Simulation summary

r2SCAN run on Mn₄Ta₅W in P4/mmm finished: 5d-projected local density of states at the Fermi level per eV per tantalum atom = 0.23, 5d-projected local density of states at the Fermi level per eV per tungsten atom = 1.38, 3d-projected local density of states at the Fermi level per eV per manganese atom = 0.47